Calculated properties

orthorhombic Mn$_2$Ca$_3$O$_7$ (Cmc2$_1$) by DFT-r2SCAN → maximum altermagnetic spin splitting 0.13 eV, avg. altermagnetic splitting ΔE$_{avg}$ 0.014 eV, altermagnetic (AM) stabilisation energy ΔE = min(E$_{non}$-AM) − min(E$_{AM}$) -0.1 meV per magnetic atom
MnRbI$_3$ (Imma) by DFT-r2SCAN → maximum altermagnetic spin splitting 0.18 eV, avg. altermagnetic splitting ΔE$_{avg}$ 0.024 eV, altermagnetic (AM) stabilisation energy ΔE = min(E$_{non}$-AM) − min(E$_{AM}$) 7.2 meV per magnetic atom
LiCoCl3 (R3c) by DFT-r2SCAN → maximum altermagnetic spin splitting 0.15 eV, altermagnetic (AM) stabilisation energy ΔE = min(E$_{non}$-AM) − min(E$_{AM}$) 13.4 meV per magnetic atom
Cu2O3 (R-3c) by DFT-r2SCAN → maximum altermagnetic spin splitting 0.40 eV, avg. altermagnetic splitting ΔE$_{avg}$ 0.068 eV, altermagnetic (AM) stabilisation energy ΔE = min(E$_{non}$-AM) − min(E$_{AM}$) 23.6 meV per magnetic atom
Co$_2$PO$_5$H (Cc) by DFT-r2SCAN → maximum altermagnetic spin splitting 0.44 eV, avg. altermagnetic splitting ΔE$_{avg}$ 0.075 eV, altermagnetic (AM) stabilisation energy ΔE = min(E$_{non}$-AM) − min(E$_{AM}$) 12.3 meV per magnetic atom
FeMn$_2$Cl$_6$ (Pnnm) by r²SCAN+U+rVV10 → maximum altermagnetic spin splitting 0.44 eV, avg. altermagnetic splitting ΔE$_{avg}$ 0.094 eV, altermagnetic (AM) stabilisation energy ΔE = min(E$_{non}$-AM) − min(E$_{AM}$) 10.7 meV per magnetic atom
Sr2Mg2Mn2Ge3 (I4mm) by DFT-r2SCAN → maximum altermagnetic spin splitting 0.34 eV, avg. altermagnetic splitting ΔE$_{avg}$ 0.084 eV, altermagnetic (AM) stabilisation energy ΔE = min(E$_{non}$-AM) − min(E$_{AM}$) 0.0 meV per magnetic atom
MoLiF$_4$ (P2$_1$/c) by r²SCAN+U → maximum altermagnetic spin splitting 0.07 eV, avg. altermagnetic splitting ΔE$_{avg}$ 0.017 eV, altermagnetic (AM) stabilisation energy ΔE = min(E$_{non}$-AM) − min(E$_{AM}$) 0.1 meV per magnetic atom
MnSnF4 (I41md) by DFT-r2SCAN → maximum altermagnetic spin splitting 0.29 eV, avg. altermagnetic splitting ΔE$_{avg}$ 0.046 eV, altermagnetic (AM) stabilisation energy ΔE = min(E$_{non}$-AM) − min(E$_{AM}$) 10.0 meV per magnetic atom
CoF$_3$ (Ibam) by r²SCAN+U → maximum altermagnetic spin splitting 0.30 eV, avg. altermagnetic splitting ΔE$_{avg}$ 0.061 eV, altermagnetic (AM) stabilisation energy ΔE = min(E$_{non}$-AM) − min(E$_{AM}$) 59.1 meV per magnetic atom
NiCuRb$_2$F$_6$ (C2) by r²SCAN+U → maximum altermagnetic spin splitting 0.30 eV, avg. altermagnetic splitting ΔE$_{avg}$ 0.089 eV, altermagnetic (AM) stabilisation energy ΔE = min(E$_{non}$-AM) − min(E$_{AM}$) 0.2 meV per magnetic atom
CrBO$_3$ (Pnma) by r²SCAN+U → maximum altermagnetic spin splitting 0.12 eV, avg. altermagnetic splitting ΔE$_{avg}$ 0.020 eV, altermagnetic (AM) stabilisation energy ΔE = min(E$_{non}$-AM) − min(E$_{AM}$) 0.3 meV per magnetic atom
NaCuFe2Se3S (Cm) by DFT-r2SCAN → maximum altermagnetic spin splitting 0.33 eV, avg. altermagnetic splitting ΔE$_{avg}$ 0.079 eV, altermagnetic (AM) stabilisation energy ΔE = min(E$_{non}$-AM) − min(E$_{AM}$) 1.2 meV per magnetic atom
NaFeO2 (P41212) by DFT-r2SCAN → maximum altermagnetic spin splitting 0.17 eV, avg. altermagnetic splitting ΔE$_{avg}$ 0.023 eV, altermagnetic (AM) stabilisation energy ΔE = min(E$_{non}$-AM) − min(E$_{AM}$) 180.5 meV per magnetic atom
CoF$_2$ (I$\bar{4}$2d) by r²SCAN+U → maximum altermagnetic spin splitting 0.02 eV, altermagnetic (AM) stabilisation energy ΔE = min(E$_{non}$-AM) − min(E$_{AM}$) 14.2 meV per magnetic atom
CoMn$_2$NaPH$_5$ (I4mm) by r²SCAN+rVV10 → maximum altermagnetic spin splitting 0.67 eV, avg. altermagnetic splitting ΔE$_{avg}$ 0.278 eV, altermagnetic (AM) stabilisation energy ΔE = min(E$_{non}$-AM) − min(E$_{AM}$) 14.0 meV per magnetic atom
Pd$_2$NiF$_6$ (P4$_2$/mnm) by r²SCAN+U → maximum altermagnetic spin splitting 0.22 eV, avg. altermagnetic splitting ΔE$_{avg}$ 0.037 eV, altermagnetic (AM) stabilisation energy ΔE = min(E$_{non}$-AM) − min(E$_{AM}$) 10.5 meV per magnetic atom
RuScCa$_2$O$_6$ (P2$_1$/c) by DFT-r2SCAN → maximum altermagnetic spin splitting 0.09 eV, avg. altermagnetic splitting ΔE$_{avg}$ 0.021 eV, altermagnetic (AM) stabilisation energy ΔE = min(E$_{non}$-AM) − min(E$_{AM}$) 1.0 meV per magnetic atom
TcNbO$_4$ (Pc) by DFT-r2SCAN → maximum altermagnetic spin splitting 0.48 eV, avg. altermagnetic splitting ΔE$_{avg}$ 0.110 eV, altermagnetic (AM) stabilisation energy ΔE = min(E$_{non}$-AM) − min(E$_{AM}$) -1.3 meV per magnetic atom
Mn$_4$Cu$_2$Ba$_3$S$_8$ (C2/m) by DFT-r2SCAN → maximum altermagnetic spin splitting 0.27 eV, avg. altermagnetic splitting ΔE$_{avg}$ 0.035 eV, altermagnetic (AM) stabilisation energy ΔE = min(E$_{non}$-AM) − min(E$_{AM}$) 1.3 meV per magnetic atom
VKF$_3$ (I4/mcm) by r²SCAN+U → maximum altermagnetic spin splitting 0.00 eV, avg. altermagnetic splitting ΔE$_{avg}$ 0.001 eV, altermagnetic (AM) stabilisation energy ΔE = min(E$_{non}$-AM) − min(E$_{AM}$) 9.9 meV per magnetic atom
CsReCl4 (I4/mcm) by r²SCAN+rVV10 → maximum altermagnetic spin splitting 0.12 eV, avg. altermagnetic splitting ΔE$_{avg}$ 0.027 eV, altermagnetic (AM) stabilisation energy ΔE = min(E$_{non}$-AM) − min(E$_{AM}$) 0.5 meV per magnetic atom
NbRuO$_4$ (Pc) by DFT-r2SCAN → maximum altermagnetic spin splitting 0.45 eV, avg. altermagnetic splitting ΔE$_{avg}$ 0.098 eV, altermagnetic (AM) stabilisation energy ΔE = min(E$_{non}$-AM) − min(E$_{AM}$) 0.0 meV per magnetic atom
Co2As2O5 (C2) by r²SCAN+U → maximum altermagnetic spin splitting 0.29 eV, avg. altermagnetic splitting ΔE$_{avg}$ 0.067 eV, altermagnetic (AM) stabilisation energy ΔE = min(E$_{non}$-AM) − min(E$_{AM}$) 0.3 meV per magnetic atom
AgF$_2$ (I4$_1$/a) by DFT-r2SCAN → maximum altermagnetic spin splitting 0.15 eV, avg. altermagnetic splitting ΔE$_{avg}$ 0.037 eV, altermagnetic (AM) stabilisation energy ΔE = min(E$_{non}$-AM) − min(E$_{AM}$) 3.0 meV per magnetic atom
Fe$_2$O$_5$P (C2/c) by r²SCAN+U → maximum altermagnetic spin splitting 0.55 eV, avg. altermagnetic splitting ΔE$_{avg}$ 0.192 eV, altermagnetic (AM) stabilisation energy ΔE = min(E$_{non}$-AM) − min(E$_{AM}$) 57.9 meV per magnetic atom
MoVSr$_2$O$_6$ (P2$_1$/c) by r²SCAN+U → maximum altermagnetic spin splitting 0.24 eV, avg. altermagnetic splitting ΔE$_{avg}$ 0.060 eV, altermagnetic (AM) stabilisation energy ΔE = min(E$_{non}$-AM) − min(E$_{AM}$) 8.9 meV per magnetic atom
CuPbO$_2$ (Imma) by DFT-r2SCAN → maximum altermagnetic spin splitting 0.21 eV, avg. altermagnetic splitting ΔE$_{avg}$ 0.039 eV, altermagnetic (AM) stabilisation energy ΔE = min(E$_{non}$-AM) − min(E$_{AM}$) 13.8 meV per magnetic atom
CoGeN2 (Pna21) by DFT-r2SCAN → maximum altermagnetic spin splitting 0.08 eV, avg. altermagnetic splitting ΔE$_{avg}$ 0.013 eV, altermagnetic (AM) stabilisation energy ΔE = min(E$_{non}$-AM) − min(E$_{AM}$) 6.7 meV per magnetic atom
MnKCl$_3$ (Pnma) by r²SCAN+U → maximum altermagnetic spin splitting 0.05 eV, avg. altermagnetic splitting ΔE$_{avg}$ 0.006 eV, altermagnetic (AM) stabilisation energy ΔE = min(E$_{non}$-AM) − min(E$_{AM}$) 4.5 meV per magnetic atom
MnNaF$_3$ (Imma) by DFT-r2SCAN → maximum altermagnetic spin splitting 0.02 eV, avg. altermagnetic splitting ΔE$_{avg}$ 0.003 eV, altermagnetic (AM) stabilisation energy ΔE = min(E$_{non}$-AM) − min(E$_{AM}$) 11.2 meV per magnetic atom
LaCuO3 (Imma) by DFT-r2SCAN → maximum altermagnetic spin splitting 0.14 eV, avg. altermagnetic splitting ΔE$_{avg}$ 0.025 eV, altermagnetic (AM) stabilisation energy ΔE = min(E$_{non}$-AM) − min(E$_{AM}$) 75.0 meV per magnetic atom